r2SCAN on HSE06 geometries predicts that Mn on Si's site in Si2N2O (Cmc21) (charge -1, spin 2, about C1 symmetry, nucleus: Mn with 1 O at 1.81 Å and 3 N at 1.87 to 1.96 Å, part of the defect and with the most spin) has a net spin on the atom (in its Voronoi cell) of 3.611 electrons.

HSE06-D3//r2SCAN+rVV10 predicts that CH4 on H-terminated Ge(110), all top-layer Ge dangling bonds capped by H (non-dissociative adsorption, θ = 0.74 nm⁻²) (remark: not checked against measurements) has an adsorption energy (negative if bound) of -0.13 eV.

RPBE//r2SCAN+rVV10 gives the reaction Cu(acac)* → Cu vacancy + Cu(acac)(g) at a top Cu atom (originally bonded to 3 Cl) on CuCl(110) (1.60 nm² cell) (remark: not checked against measurements; the whole slab distorted, so it may not be the real surface) a desorption energy of the etch product of 0.40 eV.

r²SCAN predicts that C_Al-La_Al in α-Al2O3 (No. 167) (charge +2, C1 symmetry, local vibrational mode: the highest of 3) (remark: its lab check passed, but had no case like this) has an isotope shift of the harmonic wavenumber (¹³C in place of ¹²C at the defect's C) of -42.0 cm-1.

r2SCAN+rVV10 gives aniline adsorbed on fluorinated bixbyite In2O3(111), with 10.1 F per nm² (coverage 0.56 per nm², intact) (remark: one of several forms of this termination; a bond of the surface opens) a shortest bond from adsorbate N to surface In of 2.26 Å, a shortest hydrogen bond (N-H···F, from the adsorbate's H to the acceptor) of 1.83 Å, a largest change in C-N bond length on adsorption of 0.051 Å, a largest change in N-H bond length on adsorption of 0.023 Å and a largest change in C-C bond length on adsorption of -0.010 Å.

r²SCAN predicts that a suspended 1.07 nm diameter [2-1-10]-oriented nanowire of TaSi2 (No. 180) (modeled as a periodic Ta10Si20 cell of 30 atoms) has a share of the bulk's bonds lost in the ideal cut (bonds of up to 3.13 Å) of 23 % and a share of undercoordinated atoms in the ideal cut of 73 %.

GGA-PBEsol gives the band of the Si-N stretch of NH2 bonded to Si (mixed with the motion of the slab's own bonds; rock of NH2 bonded to Si; 5 modes per cell) at the reacting site after the step N-H* + HfI4 → N-HfI3* + HI on β-Si3N4(0001) with 6.0 NH2 and 6.0 NH per nm² (1.5 nm² cell) (remark: such values missed their lab check in r2SCAN+rVV10; the product may have lower forms) a harmonic wavenumber (intensity-weighted mean) of 835 cm-1.

B3LYP-D4/C-PCM gives the first activated complex in the rupture of the Si-O bond of the SiO2 model cluster Si(OSiH3)F2-OSiH3 by H2O in aqueous medium (2 further explicit waters, in pure water, associative path; at this point: Si-O forms) a Si-O distance (bond to the leaving group) of 1.620 Å, a magnitude of the imaginary frequency of 160 cm-1, a Si-O distance (forming bond) of 2.287 Å and an angle between the forming bond and the bond to the leaving group of 82 degrees.

rev-vdW-DF2//r2SCAN+rVV10 gives the reaction Ga(CH3)3(g) → Ga(CH3)2* + CH3* (dissociative adsorption; Ga(CH3)2 goes to the N atom and CH3 to the Ga atom) at two bonded surface atoms (bare Ga and bare N) on clean GaN(10-10) surface under −1.5% in-plane strain (cell cross-section 1.28 nm² parallel to the surface) (remark: not checked against measurements) an adsorption energy before reaction (negative if bound) of -1.43 eV and a reaction energy (from the separated reactants to the product) of -2.33 eV.

ωB97M-V/SMD//B3LYP-D4 gives the aqueous oxidation of the Ge-Si bond of GeH2F-SiH3 (a cluster model of SiGe) by H2O2 (3 further explicit waters, etchant at 1 mol/L, an alternative to the lowest path found, multistep oxidation) (remark: this method missed its lab check; ωB97M-V's barriers for Ge and SiGe are far above those from measured etch rates) a Gibbs energy barrier at 25 °C (largest rise from the reactants or any minimum reached first) of 109.5 kJ/mol.

PBE0-D3(BJ) on r2SCAN+rVV10 geometries gives one H2 molecule in SnO2 (amorphous) (at one cell's bottleneck, in a ring of 5 Sn and 5 O atoms, centred 1.66 Å from the nearest atom of the undisturbed glass, closest contact H to O 1.70 Å) (remark: not checked against measurements; a learned potential made the glass; for the intact gas, which may also react with the glass) a barrier to permeation (highest point of the easiest path through the glass, relative to the free gas) of 1.29 eV and a barrier to diffusion (highest point of the easiest path through the glass, relative to the lowest site) of 1.20 eV.

r²SCAN predicts that H_i in a-Ga-Sn-O (Ga:Sn = 1:1) (remark: a learned potential made the glass; probably too shallow; leaves out levels buried in the valence band) has a standard deviation over sites of the filled Kohn-Sham level of H (charge -1) of 0.22 eV.